Simulation summary

Formula	Case	Method	Remark	Result
H-covered Ge(111) with one adatom bound to each topmost Ge	etch step (*Ge)3GeF + HF(g) + H2O(g) → (*Ge)2GeF2 + *GeH + H2O(g) (HF breaking the Ge-Ge back bond, with H2O as the proton's relay), simulation box with 1.25 nm² in-plane area	r²SCAN+rVV10	-	transition-state imaginary frequency ν‡ (lower limit) 953 cm⁻¹
3R-MoS2	oxygen atom occupying a sulfur lattice site, at the 3a Wyckoff position with 3 Mo nearest neighbours, average distance 2.40 Å	HSE06	-	sole stable charge state 0.00 e
gas-phase reaction MoCl5 + Si(NH2)(OSiH3)3 → Mo(NHSi(OSiH3)3)Cl4 + HCl	second reactant: a molecular model of an amino group on oxide; surface modeled: silicon oxynitride	PBE0-D3(BJ)//ωB97X-D3(BJ)	not checked against measurements	enthalpy of reaction at 298 K -31.7 kJ/mol
the gas-phase reaction Y(Me-amd)3 → Y(Me-amd)2 + Me-amd	Me-amd: N,N'-dimethylacetamidinato	PBE0-D3(BJ)	-	r_min(Y–N), leaving ligand, reactant 2.348 Å; upper end of the range of Y–N distances to the leaving ligand in the optimized reactant structure 2.352 Å; total Wiberg-Mayer bond order to the dissociating ligand 0.86; net Bader charge on the leaving group in the reactant -0.74 e; vertical electronic dissociation energy (unrelaxed fragments) 496 kJ/mol
one Li atom on free-standing monolayer 1H-MoSe2 with O in place of one Se of the upper face	at the transition state for passing through	r²SCAN+rVV10	-	structural deformation energy of the sheet 2.52 eV
CH2NH(ads) → CH2N(ads) + H(ads) on Si-terminated CoSi2(111)	-	harmonic transition-state theory on optB88-vdW//rev-vdW-DF2	the same calculation in rev-vdW-DF2 missed its lab check on barriers	lg(k_fwd/s⁻¹) at 200 °C -0.2; lg(k_fwd/s⁻¹) at 300 °C 2.2; lg(k_fwd/s⁻¹) at 400 °C 3.8; log10 of the reverse rate coefficient in s⁻¹ per surface site at 300 °C, for unit coverages of the reacting species 1.6; base-10 logarithm of the reactive sticking coefficient at 300 °C -2.6
α-cristobalite SiO2(101) surface with 4.9 single silanol groups per nm²	O atom (in C6H19HfInN3O2; bonded to Hf and In; accepting an H bond from O) of the adsorbed product of the step In-O-H* + Hf(NMe2)4 → In-O-Hf(NMe2)3* + HNMe2 (earlier: InMe3 binds at O-H and loses Me as CH4, then H2O replaces the grafted group's Me with OH, releasing CH4 (twice)), 0.61 nm⁻² coverage	HSE06 ΔSCF on r²SCAN+rVV10 geometries	not checked against measurements; the product may have lower forms	XPS chemical shift of O 1s vs. O bonded to 2 H in H2O(g) -3.86 eV
a-InGaZnO4 (6.9 OH/nm²)	intact adsorbed CF2, 0.86 nm⁻² coverage	r²SCAN on r²SCAN+rVV10 geometries	one small patch, and a learned potential made the glass; the surface is metastable, as it has a lower form; a bond of the surface opens	E_vac(with adsorbate) − E_vac(without adsorbate) 0.45 eV
organosilicate glass (SiCOH) with one methyl group to three Si (modelled as Si30C10O55H30)	reaction Si-O + NH3 → Si-NH2 + H-O of one molecule with one Si-O bond, at one 1.62 Å bond picked as typical, with the attacked Si bonded to 4 O, and the leaving O to 2 Si at an angle of 137° to the bond	r²SCAN+rVV10	the glass is a bond-switching model	calculated electronic gap of the cell at k = 0 before the gas molecule enters 6.16 eV; calculated Γ-point band gap of the supercell in the pre-reaction complex 4.80 eV; calculated E_LUMO − E_HOMO at Γ for the TS cell 5.50 eV; calculated cell bandgap at the Γ point after the reaction 5.36 eV
interstitial H in amorphous In-Ga-Zn oxide (In:Ga:Zn = 1:2:1)	charge 0, with H bonded to Ga at 1.68 Å, Ga at 1.83 Å, and 2.43 Å from the nearest O	r²SCAN	a learned potential made the glass	net atomic charge of H from Bader analysis -0.38 e
porous carbon-doped oxide (SiCOH) with a methyl-to-silicon ratio of 2:3 (Si27C18O45H54 supercell)	reaction Si-CH3 + NH3 → Si-NH2 + CH4 of one molecule with one Si-CH3 bond, pristine host without the molecule, one typical scissile bond (1.84 Å), target Si bearing 3 O and 1 C, leaving-group C attached to 3 H and 1 Si at 111°, 111° and 112° to the scissile bond	r²SCAN+rVV10	the glass is a bond-switching model	atoms-in-molecules (AIM) charge on the Si undergoing attack 3.17 e; q_Bader(leaving C) -0.77 e
clean Si(001)-(2×1) surface	reaction BCl3(g) → BCl2* + Cl* (dissociative adsorption; the two halves go to neighbouring atoms of two dimers in one row) at whichever two nearby dimer atoms give the lowest path (bare Si and bare Si), slab model with a 2.36 nm² lateral cell	HSE06-D3(BJ)//r²SCAN+rVV10	not checked against measurements; a state with two lone dangling bonds may have a lower, spin-polarized form	reaction energy from separated reactants to product -2.28 eV